First-principles data

[HSEsol] niobium hemicarbide (Nb2C) (P-3m1): density of electronic states g(E) within roughly 0.2 eV on either side of the Fermi level = 0.225 states/eV per atom, mean carrier speed at the Fermi energy = 3.875 10⁵ m/s
[LDA (VWN)] CoRh8 (I4/mmm), at 8 GPa: density of electronic states g(E) within roughly 0.2 eV on either side of the Fermi level = 1.354 states/eV per atom, spin polarization P close to the Fermi level = 2.86 %, maximum spin magnetic moment on a single atom = 0.668 μ_B